crystal; space group; case; theory; remark; Fermi-contact hyperfine coupling a for silicon-29 [MHz]; ²⁹Si anisotropic hyperfine parameter b (with A∥ = a + 2b) [MHz]
4H-silicon carbide; -; nearest-neighbor Vac_C–Sc_Si pair, 4H polytype, charge 0, spin 1/2, on the hexagonal site of C and the quasi-cubic site of Si, about Cs symmetry, nucleus: Si with 4 C at 1.88 to 1.89 Å, 6.28 Å from the atom with the most spin, mean of 2 alike; HSE; the isotropic part lacks core polarization; -14.4; -1.17
diamond cubic silicon; Fd-3m; nearest-neighbor Vac_Si–Bi_Si pair, charge 0, spin 1/2, about Cs symmetry, nucleus: Si with 4 Si at 2.36 Å, 3.83 Å from the atom with the most spin, mean of 2 alike; r²SCAN on HSE06 geometries; "the ground state is unsure; may be spin-contaminated; the isotropic part lacks core polarization"; -25.7; -4.34